Computed values

* clean (0001) face of hexagonal-phase La2O3, reaction LaCl3(NH3)2* + 3 H* (on O) → La vacancy holding 3 H + LaCl3(NH3)2(g) at a top La atom (originally bonded to 6 O), 1.20 nm² cell: rev-vdW-DF2//r2SCAN+rVV10 (remark: not checked against measurements; a state may be metastable) E_des of the etch product 3.51 eV
* CuCl(110) facet, reaction Cu(acnac)* → Cu vacancy + Cu(acnac)(g) (acnac = 4-iminopent-2-en-2-olate) at a top Cu atom (originally bonded to 3 Cl), 1.60 nm² cell: RPBE//r2SCAN+rVV10 (remark: not checked against measurements; the whole slab distorted, so it may not be the real surface) E_des of the etch product 0.54 eV
* InF3(01-12), reaction In(acnac)3* → In vacancy + In(acnac)3(g) (acnac = 4-iminopent-2-en-2-olate) at a top In atom (originally bonded to 6 F), 1.17 nm² cell: rev-vdW-DF2//r2SCAN+rVV10 (remark: not checked against measurements; a state may be metastable; crowded by its periodic images) E_des of the etch product 3.26 eV
* fluorinated β-Ga2O3(010) with 11.6 F/nm², reaction Ga(tfac)3* → Ga vacancy + Ga(tfac)3(g) (tfac = trifluoroacetylacetonate) at a top Ga atom (originally bonded to 3 F and 2 O), 1.37 nm² cell: ωB97M-V//r2SCAN+rVV10 (remark: not checked against measurements; a state may be metastable; crowded by its periodic images; the surface is metastable, as it has a lower form) E_des of the etch product 3.63 eV